Computed values

gaseous LaOF⁻ (doublet, anion of: fluorooxolanthanum) was studied in ωB97X-D3(BJ) (remark: the ion may have a lower form), where its zero-point energy equals 0.082 eV.
gaseous Zn(acac)2⁻ (doublet, anion of: bis(acetylacetonato)zinc) was studied in ωB97X-D3(BJ), where its zero-point energy equals 6.060 eV.
Within ωB97X-D3(BJ), gaseous BF(NH2)⁻ (singlet, anion of: amidofluoroboron) is found to have a zero-point energy of 0.804 eV, a lowest harmonic frequency of 228 cm-1 and a highest ν_harm of 3730 cm-1.
Within ωB97X-D3(BJ), gaseous SiH3(NC4H8)⁺ (doublet, cation of: (pyrrolidino)silane) is found to have a zero-point energy of 3.924 eV.
Within ωB97X-D3(BJ), gaseous PH(tBu) (name: (tert-butyl)hydridophosphorus) is found to have a zero-point energy of 3.545 eV.
Within ωB97X-D3(BJ), gaseous IrCl(CO)2⁺ (doublet, cation of: dicarbonylchloroiridium) is found to have a zero-point energy of 0.498 eV, a lowest harmonic frequency of 70 cm-1 and a highest ν_harm of 2303 cm-1.
gaseous Ta(OMe)2⁺ (triplet, cation of: dimethoxotantalum) was studied in ωB97X-D3(BJ) (remark: a ground state's spin is unsure), where its zero-point energy equals 2.297 eV.
Within ωB97X-D3(BJ), gaseous Nb(NtBu)(OH) (name: (tert-butylimido)(hydroxo)niobium) (remark: a ground state's spin is unsure) is found to have a zero-point energy of 3.792 eV.
gaseous WF2(OH) (name: difluoro(hydroxo)tungsten) was studied in ωB97X-D3(BJ) (remark: a ground state's spin is unsure), where its zero-point energy equals 0.469 eV, its lowest harmonic frequency equals 145 cm-1 and its highest ν_harm equals 3838 cm-1.
gaseous MnI(CO)3 (name: tricarbonyliodomanganese) was studied in ωB97X-D3(BJ) (remark: a ground state's spin is unsure), where its zero-point energy equals 0.718 eV, its lowest harmonic frequency equals 26 cm-1 and its highest ν_harm equals 2186 cm-1.
gaseous Rh(acac)2⁻ (singlet, anion of: bis(acetylacetonato)rhodium) was studied in ωB97X-D3(BJ), where its zero-point energy equals 6.158 eV.
Within ωB97X-D3(BJ), gaseous Se(iPr)⁻ (singlet, anion of: isopropylselenium) is found to have a zero-point energy of 2.541 eV.